Simulation summary

crystal & symmetry & case & method & result \\
\hline
ordered Ge$_{0.5}$Si$_{0.5}$S$_{2}$ & I$\bar{4}$ & absolute temperature 600 K & DFT (r2SCAN) & cubic forces at classical thermal displacements percent of harmonic 22; four phonon percent of heat carrying phonons scattering 18; tunnelling percent of conductivity 2 \\
DySCl & P2$_{1}$/c & - & DFT (r2SCAN) & isochoric specific heat at 298 K 0.304 J/(g K) \\